Calculations on a Hf atom (in C8H18HfO2; bonded to 2 O, and to 3 O of the surface) of the adsorbed product of the step O-H* + O-Hf(OtBu)3* → (O)2Hf(OtBu)2* + tBuOH (earlier: Hf(OtBu)4 binds at O-H and loses OtBu as tBuOH) on hydroxylated monoclinic HfO2(-111), with 2.3 terminal OH and 2.3 bridging OH per nm² (coverage 0.76 per nm²) with HSE06 ΔSCF on r2SCAN+rVV10 geometries (remark: not checked against measurements; the product may have lower forms; less sure for a transition metal in a compound) yield a core-level Hf 4f7/2 binding-energy shift (relative to Hf bonded to 4 O in gaseous Hf(OtBu)4) of -0.09 eV.